DFT results

* monoclinic Hf₃ZrPd₄Ge₄ (Cm), -1% uniaxial strain along [100]: r²SCAN computed energy gap 0.00 eV
* monoclinic Li₂SnGeS₄ (Cm): LDA computed energy gap 1.81 eV